Computed values

Task: estimate the r2SCAN-D4/SMD//B3LYP-D4 result for H2O2-mediated Si–Si oxidation in water at the SiF2-Si edge unit of a Si(100) cluster model (ten-atom Si cage, dangling bonds saturated with hydrogen) (3 additional explicit water molecules, 1 M etchant, stepwise oxidation) (remark: this method missed its lab check; the change with temperature is unreliable).
Answer: base-10 logarithm of the per-bond Eyring rate in s⁻¹ at 80 °C and an etchant concentration of 1 mol L⁻¹ 6.7

Task: estimate the PBE0-D3(BJ)/SMD//B3LYP-D4 result for the aqueous cleavage of the Si-C bond of SiF3-CH3 (a cluster model of a low-k organosilicate) by two HF (3 further explicit waters, etchant at 1 mol/L, its parts already together, associative path) (remark: this method missed its lab check; the change with temperature is unreliable).
Answer: log10 of the per-bond transition state theory rate in s⁻¹ at 80 °C with 1 M preformed etchant complex -9.6

Q: What does PBE0-D3(BJ)/SMD//B3LYP-D4 give for the NH3-assisted Ge-Si hydrolysis step in aqueous etching of SiGe (modeled by the Ge(SiH3)(OH)2-SiH3 cluster) (1 M etchant, 3 more waters treated explicitly, associative channel) (remark: this method missed its lab check; the change with temperature is unreliable; ωB97M-V's barriers for Ge and SiGe are far above those from measured etch rates)?
A: The base-10 logarithm of the per-bond Eyring rate in s⁻¹ at 80 °C and an etchant concentration of 1 mol L⁻¹ is -4.1.

Task: estimate the r2SCAN-D4/SMD//B3LYP-D4 result for the aqueous reaction between the HF2⁻ anion and Si(SiH3)3-H (a cluster analogue of silicon) that breaks the Si–H bond (1 M etchant, 3 more waters treated explicitly, associative channel) (remark: this method missed its lab check; the change with temperature is unreliable).
Answer: base-10 logarithm of the per-bond Eyring rate in s⁻¹ at 80 °C and an etchant concentration of 1 mol L⁻¹ 0.5

Q: What does LC-ωPBE-D3(BJ)/SMD//B3LYP-D4 give for the bond-cleaving attack of water, assisted by F⁻, on the Si–N bond of the Si3N4 cluster model Si(NH2)3-NH2 in the aqueous phase (1 M etchant, 3 more waters treated explicitly, associative channel) (remark: this method missed its lab check; the change with temperature is unreliable; ωB97M-V's Si-N barriers are far below those from measured etch rates)?
A: The base-10 logarithm of the per-bond Eyring rate in s⁻¹ at 80 °C and an etchant concentration of 1 mol L⁻¹ is -2.4.

Q: What does PBE0-D3(BJ)/SMD//B3LYP-D4 give for Si-O bond breaking by OH⁻ in the water-solvated Si(CH3)3-OSiH3 cluster model of a low-permittivity organosilicate (1 M etchant, 3 more waters treated explicitly, associative channel) (remark: this method missed its lab check; the change with temperature is unreliable)?
A: The base-10 logarithm of the per-bond Eyring rate in s⁻¹ at 80 °C and an etchant concentration of 1 mol L⁻¹ is -0.3.

Task: estimate the ωB97M-V/C-PCM//B3LYP-D4 result for the aqueous cleavage of the Ge-Ge bond of Ge(GeH3)(OH)2-GeH3 (a cluster model of germanium) by two HF (associative reaction path, 1 M etchant as a preformed complex, 3 added explicit waters) (remark: this method missed its lab check; the change with temperature is unreliable; a lower path may exist; ωB97M-V's barriers for Ge and SiGe are far above those from measured etch rates).
Answer: log10 of the per-bond transition state theory rate in s⁻¹ at 80 °C with 1 M preformed etchant complex -11.3

Q: What does ωB97M-V/C-PCM//B3LYP-D4 give for the Si etch reaction in which HF(aq) and H3O⁺(aq) cleave the Si-Si bond of the model cluster Si(SiH3)2(OH)-SiH3 (associative reaction path, 1 M etchant as a preformed complex, 3 added explicit waters) (remark: this method missed its lab check; the change with temperature is unreliable)?
A: The log10 of the per-bond transition state theory rate in s⁻¹ at 80 °C with 1 M preformed etchant complex is -9.8.